Q: What does r2SCAN give for a (100)-oriented triclinic magnesium titanium trioxide surface in P-1 (20.1 Å thin film)?
A: The surface energy is 0.90 J/m².

Task: estimate the HISS result for a (110)-oriented monoclinic Ti₈AlSb₂ surface in C2/m (11.8 Å thin film) (remark: doubtful: it includes the strain energy of another functional's geometry).
Answer: surface energy 1.97 J/m²

Task: estimate the r2SCAN+D3(BJ) result for a (10-10)-oriented surface of trigonal caesium hexachloroplumbate(IV) in P-3m1 (18.9 Å thin film) (remark: doubtful: it includes the strain energy of another functional's geometry).
Answer: surface energy 0.18 J/m²

Task: estimate the r2SCAN result for the (100) surface of Cu5Ge in Cmmm (5.5 Å film).
Answer: surface energy 1.49 J/m²

Task: estimate the r2SCAN result for a (110)-oriented cubic TiNb₂Mo surface in F-43m (9.1 Å thin film).
Answer: surface energy 2.19 J/m²

Task: estimate the LDA result for a (001)-oriented monoclinic LaGa₃ surface in C2/m (6.9 Å thin film) (remark: doubtful: it includes the strain energy of another functional's geometry).
Answer: surface energy 1.25 J/m²

Task: estimate the PET-OMat-S (machine-learned potential) result for a (110)-oriented cubic MgScCuZn surface in F-43m (4.5 Å thin film).
Answer: surface energy 1.13 J/m²

Q: What does BEEF-vdW give for a (001)-oriented monoclinic Y₂PbTe₄ surface in C2/m (13.6 Å thin film) (remark: doubtful: it includes the strain energy of another functional's geometry)?
A: The surface energy is 0.66 J/m².

Q: What does SCAN+rVV10 give for a (010)-oriented orthorhombic CdSiN₂ surface in Pna2₁ (6.7 Å thin film) (remark: doubtful: it includes the strain energy of another functional's geometry)?
A: The surface energy is 2.08 J/m².

Q: What does r2SCAN+SOC give for a (101)-oriented bct elemental tin surface in I4/mmm (12.8 Å thin film) (remark: doubtful)?
A: The surface energy is 0.34 J/m².
In the lab, Sn (I41/amd) shows a mean surface energy of 0.685 J/m² (in Sn vapour, wire stretching).

Task: estimate the HSE06 result for a (10-10)-oriented hexagonal BaCa₃Pd surface in P6₃/mmc (7.0 Å thin film) (remark: doubtful: it includes the strain energy of another functional's geometry).
Answer: surface energy 0.38 J/m²

Task: estimate the PBEsol result for a (001)-oriented monoclinic Mn₂VS₄ surface in C2/m (10.4 Å thin film).
Answer: surface energy 1.49 J/m²

Task: estimate the HSE12 result for a (110)-oriented orthorhombic lithium cyanide surface in Pnma (10.1 Å thin film) (remark: doubtful: it includes the strain energy of another functional's geometry).
Answer: surface energy 0.23 J/m²

Task: estimate the PBEsol result for the (11-20) surface of Hf3ZrCN2 in R3m (8.0 Å film).
Answer: surface energy 2.74 J/m²

Task: estimate the MACE-MPA-0 (machine-learned potential) result for a (010)-oriented monoclinic Y₆Sb₅Se surface in C2/m (19.2 Å thin film).
Answer: surface energy 1.04 J/m²

Task: estimate the PBEsol+D3(BJ) result for a (010)-oriented monoclinic Ga₃AlBAs₅ surface in Cm (7.7 Å thin film) (remark: doubtful: it includes the strain energy of another functional's geometry).
Answer: surface energy 0.99 J/m²